DFT results

a-GaZnO (Ga:Zn = 1:1), H atom (of a hydroxyl; nearest O at 0.973 and 1.85 Å; its O has Ga at 1.90 Å (which has 5 O), Zn at 2.02 Å (4 O)) at interstitial H (charge +1; as a hydroxyl; nearest metals Ga at 2.4 Å, Ga at 2.4 Å, Zn at 2.5 Å, Zn at 2.6 Å and Zn at 2.9 Å); LAK on r2SCAN geometries (remark: such values missed their lab check, which had only other elements; a learned potential made the glass); ²H quadrupole coupling constant C_Q 0.263 MHz; EFG asymmetry parameter η 0.08
a-InGaZnO4 (low density, 4.75 g/cc), H atom (neighbours Zn at 1.73 Å (which has 3 O), In at 1.87 Å (3 O); nearest O at 2.65 and 2.69 Å) at an O vacancy with one H 4.3 Å away (charge +1; as H on metal; the missing O was bonded to 2 In and 1 Ga; the metals nearest to the vacant site are Ga at 1.9 Å, In at 2.4 Å, In at 2.9 Å, Zn at 3.3 Å and Zn at 4.0 Å); HSE06 on r2SCAN geometries (remark: such values missed their lab check, which had only other elements; a learned potential made the glass); ²H quadrupole coupling constant C_Q 0.052 MHz; EFG asymmetry parameter η 0.55
a-InGaO (In:Ga = 1:1), H atom (neighbours In at 1.80 Å (which has 4 O), In at 2.02 Å (5 O); nearest O at 2.62 and 2.74 Å) at interstitial H (charge -1; as H on metal; nearest metals In at 1.8 Å, In at 2.0 Å, Ga at 3.1 Å, Ga at 3.5 Å and Ga at 3.7 Å); r²SCAN (remark: such values missed their lab check, which had only other elements; a learned potential made the glass; usually not the lowest form at this charge); ²H quadrupole coupling constant C_Q 0.076 MHz; EFG asymmetry parameter η 0.03
amorphous In-Ga oxide (In:Ga = 3:1), H atom (of a hydroxyl; nearest O at 0.974 and 1.93 Å; its O has Ga at 2.11 Å (which has 6 O), In at 2.27 Å (6 O), In at 2.57 Å (6 O)) at interstitial H (charge +1; as a hydroxyl; nearest metals Ga at 2.4 Å, In at 2.6 Å, In at 2.7 Å, In at 2.8 Å and In at 3.1 Å); LAK on r2SCAN geometries (remark: such values missed their lab check, which had only other elements; a learned potential made the glass); ²H quadrupole coupling constant C_Q 0.267 MHz; EFG asymmetry parameter η 0.03
amorphous In-Ga-Zn-O (In:Ga:Zn = 2:1:1), H atom (neighbours Ga at 1.59 Å (which has 4 O), Zn at 2.00 Å (2 O); nearest O at 2.38 and 2.50 Å) at an O vacancy holding one H (charge -1; as H on metal; the missing O was bonded to 1 In, 1 Ga and 1 Zn; nearest metals Zn at 1.5 Å, Ga at 1.8 Å, In at 2.0 Å, Ga at 2.7 Å and Zn at 3.5 Å); HSE06 on r2SCAN geometries (remark: such values missed their lab check, which had only other elements; a learned potential made the glass; the structure isn't a minimum in HSE06; it may ionize in a larger cell; metals trap two of the electrons, and in HSE06 such forms are almost never as stable as charge +1); ²H quadrupole coupling constant C_Q 0.080 MHz; EFG asymmetry parameter η 0.01
a-InZnO (In:Zn = 1:3), H atom (neighbours Zn at 1.76 Å (which has 4 O), Zn at 1.78 Å (4 O), In at 2.34 Å (5 O); nearest O at 2.77 and 2.77 Å) at an O vacancy holding one H (charge +1; as H on metal; the missing O was bonded to 1 In and 3 Zn; nearest metals Zn at 1.8 Å, Zn at 2.0 Å, In at 2.4 Å, Zn at 2.5 Å and Zn at 3.0 Å); HSE06 on r2SCAN geometries (remark: such values missed their lab check, which had only other elements; a learned potential made the glass); ²H quadrupole coupling constant C_Q -0.030 MHz; EFG asymmetry parameter η 0.80
amorphous In-Ga-Zn-O (In:Ga:Zn = 10:1:1), H atom (of a hydroxyl; nearest O at 0.987 and 1.74 Å; its O has In at 2.12 Å (which has 5 O), Zn at 2.17 Å (4 O), In at 2.35 Å (6 O)) at interstitial H (charge -1; as a hydroxyl; nearest metals In at 2.3 Å, Zn at 2.4 Å, In at 2.5 Å, In at 2.7 Å and In at 2.9 Å); HSE06 on r2SCAN geometries (remark: such values missed their lab check, which had only other elements; a learned potential made the glass; it may ionize in a larger cell; metals trap two of the electrons, and in HSE06 such forms are almost never as stable as charge +1; includes a lasting rearrangement of the glass); ²H quadrupole coupling constant C_Q 0.226 MHz; EFG asymmetry parameter η 0.01
amorphous In-Ga-Zn oxide (In:Ga:Zn = 1:3:6), H atom (neighbours Zn at 1.67 Å (which has 3 O), Zn at 1.70 Å (2 O); nearest O at 2.58 and 2.75 Å) at an O vacancy holding one H (charge -1; as H on metal; the missing O was bonded to 1 Ga and 3 Zn; nearest metals Zn at 1.5 Å, Ga at 1.7 Å, Zn at 2.0 Å, Zn at 2.3 Å and Ga at 3.4 Å); r²SCAN (remark: such values missed their lab check, which had only other elements; a learned potential made the glass; metals trap two of the electrons, and in HSE06 such forms are almost never as stable as charge +1); ²H quadrupole coupling constant C_Q 0.057 MHz; EFG asymmetry parameter η 0.41
amorphous Ga-Zn oxide (Ga:Zn = 1:5), H atom (neighbours Zn at 1.61 Å (which has 3 O), Zn at 1.64 Å (3 O); nearest O at 2.53 and 2.78 Å) at an O vacancy holding two H (charge 0; as two H on metals; the missing O was bonded to 4 Zn; nearest metals Zn at 1.6 Å, Zn at 2.1 Å, Zn at 2.1 Å, Zn at 2.7 Å and Zn at 3.5 Å); HSE06 on r2SCAN geometries (remark: such values missed their lab check, which had only other elements; a learned potential made the glass; includes a lasting rearrangement of the glass); ²H quadrupole coupling constant C_Q 0.089 MHz; EFG asymmetry parameter η 0.24
amorphous In-Ga-Zn oxide (In:Ga:Zn = 3:1:2), H atom (neighbours In at 1.79 Å (which has 4 O), In at 2.10 Å (5 O); nearest O at 2.51 and 2.58 Å) at an O vacancy holding two H (charge 0; as two H on metals; the missing O was bonded to 4 In; nearest metals In at 2.1 Å, In at 2.2 Å, In at 2.5 Å, In at 2.5 Å and Ga at 3.6 Å); r²SCAN (remark: such values missed their lab check, which had only other elements; a learned potential made the glass); ²H quadrupole coupling constant C_Q 0.054 MHz; EFG asymmetry parameter η 0.28
amorphous In-Ga-Zn-O (In:Ga:Zn = 4:1:1), H atom (of a hydroxyl; nearest O at 0.980 and 1.73 Å; its O has In at 2.11 Å (which has 6 O), In at 2.29 Å (6 O), In at 2.38 Å (6 O)) at interstitial H (charge +1; as a hydroxyl; nearest metals In at 2.4 Å, In at 2.6 Å, In at 2.7 Å, Ga at 2.8 Å and Ga at 2.8 Å); HSE06 on r2SCAN geometries (remark: such values missed their lab check, which had only other elements; a learned potential made the glass; includes a lasting rearrangement of the glass); ²H quadrupole coupling constant C_Q 0.244 MHz; EFG asymmetry parameter η 0.08
amorphous In-Ga-Zn-O (In:Ga:Zn = 3:1:1), H atom (of a hydroxyl; nearest O at 0.991 and 1.72 Å; its O has In at 2.10 Å (which has 6 O), In at 2.11 Å (5 O), In at 2.25 Å (6 O)) at interstitial H (charge +1; as a hydroxyl; nearest metals In at 2.3 Å, In at 2.6 Å, In at 2.7 Å, In at 2.9 Å and In at 3.3 Å); r²SCAN (remark: such values missed their lab check, which had only other elements; a learned potential made the glass; includes a lasting rearrangement of the glass); ²H quadrupole coupling constant C_Q 0.216 MHz; EFG asymmetry parameter η 0.07
amorphous In-Ga-Zn-O (In:Ga:Zn = 2:1:2), H atom (of a hydroxyl; nearest O at 1.023 and 3.11 Å; its O has Zn at 1.95 Å (which has 4 O), Zn at 1.99 Å (4 O), Zn at 2.10 Å (4 O); H at 1.264 Å) at two interstitial H from a split H2 (charge 0; as one H on metal and a hydroxyl; the metals nearest to either H are In at 1.9 Å, Zn at 2.4 Å, Zn at 2.4 Å, Zn at 2.5 Å and Zn at 2.5 Å); HSE06 on r2SCAN geometries (remark: such values missed their lab check, which had only other elements; a learned potential made the glass); ²H quadrupole coupling constant C_Q 0.163 MHz; EFG asymmetry parameter η 0.05
a-GaZnO (Ga:Zn = 2:1), H atom (neighbours Ga at 1.61 Å (which has 4 O), Zn at 2.11 Å (4 O); nearest O at 2.38 and 2.47 Å) at interstitial H (charge -1; as H on metal; nearest metals Ga at 1.6 Å, Zn at 2.1 Å, Ga at 2.3 Å, Ga at 2.9 Å and Ga at 3.1 Å); r²SCAN (remark: such values missed their lab check, which had only other elements; a learned potential made the glass; usually not the lowest form at this charge; includes a lasting rearrangement of the glass); ²H quadrupole coupling constant C_Q 0.064 MHz; EFG asymmetry parameter η 0.25
a-InZnO (In:Zn = 5:1), H atom (neighbours Zn at 1.89 Å (which has 4 O), In at 1.94 Å (5 O), In at 2.06 Å (6 O), In at 2.26 Å (5 O); nearest O at 2.43 and 2.45 Å) at an O vacancy holding one H (charge +1; as H on metal; the missing O was bonded to 3 In and 1 Zn; nearest metals In at 1.8 Å, In at 2.0 Å, Zn at 2.2 Å, In at 2.4 Å and In at 3.4 Å); r²SCAN (remark: such values missed their lab check, which had only other elements; a learned potential made the glass; includes a lasting rearrangement of the glass; the sign means little, as η is near 1); ²H quadrupole coupling constant C_Q 0.014 MHz; EFG asymmetry parameter η 0.97
amorphous In-Ga oxide (In:Ga = 1:5), H atom (neighbours Ga at 1.54 Å (which has 3 O), In at 2.43 Å (3 O); nearest O at 2.62 and 2.68 Å) at an O vacancy holding one H (charge -1; as H on metal; the missing O was bonded to 1 In and 2 Ga; nearest metals In at 1.8 Å, Ga at 2.0 Å, Ga at 2.2 Å, Ga at 3.3 Å and Ga at 3.5 Å); LAK on r2SCAN geometries (remark: such values missed their lab check, which had only other elements; a learned potential made the glass; metals trap two of the electrons, and in HSE06 such forms are almost never as stable as charge +1); ²H quadrupole coupling constant C_Q 0.084 MHz; EFG asymmetry parameter η 0.12
amorphous In-Ga-Zn-O (In:Ga:Zn = 1:1:2), H atom (of a hydroxyl; nearest O at 0.988 and 2.45 Å; its O has Zn at 1.98 Å (which has 4 O), In at 2.27 Å (5 O), In at 2.31 Å (5 O); H at 1.59 Å) at two interstitial H from a split H2 (charge 0; as one H on metal and a hydroxyl; the metals nearest to either H are Zn at 1.6 Å, Zn at 2.5 Å, In at 2.6 Å, In at 2.6 Å and In at 2.8 Å); HSE06 on r2SCAN geometries (remark: such values missed their lab check, which had only other elements; a learned potential made the glass); ²H quadrupole coupling constant C_Q 0.228 MHz; EFG asymmetry parameter η 0.02
amorphous In-Ga-Zn-O (In:Ga:Zn = 2:1:3), H atom (neighbours Zn at 1.59 Å (which has 3 O), In at 2.19 Å (5 O); nearest O at 2.51 and 2.69 Å) at an O vacancy holding two H (charge 0; as two H on metals; the missing O was bonded to 1 Ga and 3 Zn; nearest metals Zn at 1.9 Å, Zn at 2.0 Å, Zn at 2.5 Å, Ga at 3.2 Å and Zn at 3.3 Å); HSE06 on r2SCAN geometries (remark: such values missed their lab check, which had only other elements; a learned potential made the glass); ²H quadrupole coupling constant C_Q 0.057 MHz; EFG asymmetry parameter η 0.30
amorphous In-Ga-Zn-O (In:Ga:Zn = 3:2:1), H atom (of a hydroxyl; nearest O at 0.978 and 1.79 Å; its O has Zn at 2.14 Å (which has 5 O), In at 2.18 Å (5 O), In at 2.36 Å (6 O), In at 2.50 Å (6 O)) at interstitial H (charge +1; as a hydroxyl; nearest metals In at 2.3 Å, In at 2.5 Å, In at 2.6 Å, Zn at 2.7 Å and In at 2.8 Å); HSE06 on r2SCAN geometries (remark: such values missed their lab check, which had only other elements; a learned potential made the glass); ²H quadrupole coupling constant C_Q 0.249 MHz; EFG asymmetry parameter η 0.07
a-InGaO (In:Ga = 1:2), H atom (neighbours Ga at 1.55 Å (which has 4 O); nearest O at 2.75 and 2.82 Å; H at 2.13 Å) at an O vacancy holding two H (charge +2; as one H on metal and a hydroxyl; the missing O was bonded to 2 In and 1 Ga; nearest metals Ga at 1.9 Å, In at 2.7 Å, Ga at 3.0 Å, Ga at 3.2 Å and In at 3.4 Å); LAK on r2SCAN geometries (remark: such values missed their lab check, which had only other elements; a learned potential made the glass); ²H quadrupole coupling constant C_Q 0.078 MHz; EFG asymmetry parameter η 0.04
amorphous In-Ga-Zn-O (In:Ga:Zn = 5:1:6), H atom (neighbours In at 1.96 Å (which has 5 O), In at 2.01 Å (5 O); nearest O at 2.71 and 2.88 Å) at an O vacancy holding one H (charge +1; as H on metal; the missing O was bonded to 3 In; nearest metals In at 2.1 Å, In at 2.3 Å, In at 2.5 Å, Zn at 3.4 Å and In at 3.5 Å); LAK on r2SCAN geometries (remark: such values missed their lab check, which had only other elements; a learned potential made the glass); ²H quadrupole coupling constant C_Q 0.046 MHz; EFG asymmetry parameter η 0.28
Ga2O3 (amorphous), H atom (of a hydroxyl; nearest O at 0.968 and 2.08 Å; its O has Ga at 1.86 Å (which has 4 O), Ga at 1.97 Å (5 O)) at interstitial H (charge -1; as a hydroxyl; nearest metals Ga at 2.4 Å, Ga at 2.4 Å, Ga at 2.9 Å, Ga at 3.3 Å and Ga at 3.4 Å); HSE06 on r2SCAN geometries (remark: such values missed their lab check, which had only other elements; a learned potential made the glass; metals trap two of the electrons; includes a lasting rearrangement of the glass); ²H quadrupole coupling constant C_Q 0.288 MHz; EFG asymmetry parameter η 0.07
a-InZnO (In:Zn = 1:1), H atom (of a hydroxyl; nearest O at 0.990 and 1.70 Å; its O has Zn at 2.13 Å (which has 4 O), In at 2.24 Å (6 O), In at 2.40 Å (5 O)) at interstitial H (charge +1; as a hydroxyl; nearest metals Zn at 2.2 Å, In at 2.6 Å, In at 2.7 Å, In at 2.7 Å and In at 2.9 Å); r²SCAN (remark: such values missed their lab check, which had only other elements; a learned potential made the glass); ²H quadrupole coupling constant C_Q 0.217 MHz; EFG asymmetry parameter η 0.06
a-GaZnO (Ga:Zn = 5:1), H atom (neighbours Ga at 1.56 Å (which has 3 O); nearest O at 2.36 and 2.68 Å) at an O vacancy with one H 3.9 Å away (charge +1; as H on metal; the missing O was bonded to 3 Ga; the metals nearest to the vacant site are Ga at 1.8 Å, Ga at 2.1 Å, Ga at 2.4 Å, Ga at 2.9 Å and Ga at 3.2 Å); LAK on r2SCAN geometries (remark: such values missed their lab check, which had only other elements; a learned potential made the glass); ²H quadrupole coupling constant C_Q 0.076 MHz; EFG asymmetry parameter η 0.07